First-principles data

PBEsol predicts that intermetallic UCo2Ni2Sn (Imm2) (superlattice, 1/1 stacking) has a R at 589 nm of 57.83 %, an index of refraction at 589 nm of 3.672, an optical extinction coefficient at a wavelength of 589 nm of 3.606, an index of refraction at 193 nm of 1.328 and an optical extinction coefficient at a wavelength of 193 nm of 2.443.

PBEsol predicts that CoCuF4 (Cmmm) (1 + 1 superlattice) has a calculated band gap of 0.0 eV.

PBEsol+SOC predicts that MnPtSe4 (manganese platinum selenide) (C2/m) has a max. atomic spin moment ms of 3.070 Bohr magnetons and a largest orbital moment magnitude on any atom of 0.024 Bohr magnetons.

PBEsol gives ZnSiAsP (I2_12_12_1) (superlattice, 1/1 stacking) an effective mass of electrons of 0.35 m₀.

r2SCAN gives Ba2SrMgSe4 (P2/m) a volume per atom of 31 Å^3/atom.

PET-OMat-S (machine-learned potential) gives Cu2GeTeSe2 (Cmc2_1) a formation enthalpy of -0.2 eV atom⁻¹.

SevenNet-0 (machine-learned potential) predicts that ScIr2Ge (I4/mmm) has a volume per atom of 16 Å^3/atom.

PBEsol+DMFT gives NiIrGe2 (nickel iridium germanide) (Pmc2_1) (superlattice, 1/1 stacking) a largest lasting magnetic moment of any d shell in the paramagnetic regime of 0.012 Bohr magnetons, an instantaneous d-shell moment (maximum over sites) of 0.989 Bohr magnetons and a QP mass enhancement of 1.078.

PBEsol predicts that LaYAu2O4 (P-6m2) (2 + 2 superlattice) (remark: doubtful) has a directionally averaged hole effective mass (harmonic mean) of 1.374 m₀.

r2SCAN gives L12 TiPt3 (remark: doubtful: the average over energy may be far from the value at the Fermi level itself, and can even change the other way) a density of states N(E) averaged over approximately EF ± 0.4 eV of 0.668 states/eV per atom.

GAM gives intermetallic Ni2Pd3Au (Cmmm) a density of states N(E) averaged over approximately EF ± 0.4 eV of 1.380 states/eV per atom, a spin polarization ratio near the Fermi energy of -67.60 % and a max. atomic spin moment ms of 0.829 Bohr magnetons.

r2SCAN predicts that HfTiNi3CuGa2 (P3m1) (1 + 1 superlattice) has a volume per atom of 14 Å^3/atom.

r²SCAN+D3(BJ) gives Zr2TeSeS2 (P2/m) (superlattice, 2/2 stacking) a volume per atom of 26 Å^3/atom.

PBEsol+DMFT gives Y2FeAu (P4/mmm) a largest lasting magnetic moment of any d shell in the paramagnetic regime of 0.859 Bohr magnetons, an instantaneous d-shell moment (maximum over sites) of 1.914 Bohr magnetons and a QP mass enhancement of 1.704.

HSEsol gives Ba2Ag4Zn2SiGe (Pmn2_1) (superlattice, 2/2 stacking) a volume per atom of 22 Å^3/atom.

r2SCAN predicts that ZnCdC2N4 (R-3m) (superlattice, 2/2 stacking) has a volume per atom of 12 Å^3/atom.